Computed values

Formula	Case	Functional	Remark	Smallest-magnitude principal value of the ⁶⁹Ga hyperfine tensor [MHz]	⁶⁹Ga principal hyperfine coupling constant (second largest in magnitude) [MHz]	Largest-magnitude principal value of the ⁶⁹Ga hyperfine tensor [MHz]
wurtzite gallium mononitride	Ni dopant on a Ga site (NiGa), charge 0, spin 3/2, about C3v symmetry, nucleus: Ga with 4 N at 1.95 Å, 5.51 Å from the atom with the most spin, mean of 3 alike	HSE06	the isotropic part lacks core polarization	-0.66	-0.99	-1.02